Q: What does rev-vdW-DF2 give for substitutional Cl on the Cu site at the coincidence-site-lattice interface between Al-terminated θ-CuAl2(001) and bilayer graphene (one solute atom in 1.08 nm², cells matched 3:20 at the surfaces, in-plane twist 15°, graphene strains 3.5% and -0.4%) (remark: not checked against measurements; an idealized interface, with no sites tried inside the graphene; the solute relaxes over 1 Å off that site)?
A: The segregation energy from its most stable form, off the lattice sites beside an empty Cu site, in bulk CuAl2 (negative if bound) (most stable site) is -2.13 eV.